Calculated properties

We ran rev-vdW-DF2//r²SCAN+rVV10 on the reaction O-H* + HfCp(NMe2)3 → O-Hf(C5H5)(NMe2)2* + HNMe2 (HfCp(NMe2)3 = (cyclopentadienyl)tris(dimethylamido)hafnium) at a full inhibitor layer of trimethoxy(propyl)silane (bound by Si(nPr)(OMe)3 + H* → SiC5H13O2* + CH4O; 2.8 per nm²), less one molecule per cell, on amorphous SiO2 with 4.1 OH per nm² (1.45 nm² cell) (remark: not checked against measurements; from a constrained structure, not a true saddle; one patch of a glass that a learned potential made; the slab has a lower form; the top may be a constrained point on the way into the layer) and found that its ETS − E(separated reactants) is 0.38 eV and its transition-state destabilization by the inhibitor (positive if raised), inhibited minus uninhibited surface at their respective best sites is 1.84 eV.